Computed values

Compound, Symmetry, System, Theory, Remark, Result
orthorhombic LaCuZn2Al, Imm2, -, r²SCAN+D3(BJ), -, ΔHf -0.4 eV/atom
rhombohedral V4W, R-3m, -, PET-MAD-S 1.6 (machine-learned potential), -, ΔHf -0.1 eV/atom
tetragonal Ta3W2Cu, P4/mmm, -, HISS, -, calculated energy gap 0.0 eV
KI2, C2/m, -, DFT (PBEsol), -, volume 51 Å3/atom
tetragonal Sc3CoIrSn, I4/mmm, -, DFT-LDA, doubtful: it includes the strain energy of another functional's geometry, enthalpy of mixing ΔH_mix from the P4/mmm end members Sc3Ir2Sn and Sc3Co2Sn -1.705 meV atom⁻¹
zinc-blende MgSe, -, -2.4% biaxial strain in the (111) plane, MACE-MPA-0 (machine-learned potential), -, strain energy 9.402 meV atom⁻¹; half-trace of the in-plane stress tensor (compression negative) -2.367 GPa
monoclinic AuAg, C2/m, -, HSEsol, -, volume 17 Å3/atom
rhombohedral HgPbF6, R-3, -, DFT (PBEsol), doubtful, average high-frequency dielectric constant 3.208; orientationally averaged refractive index in the long-wavelength limit 1.791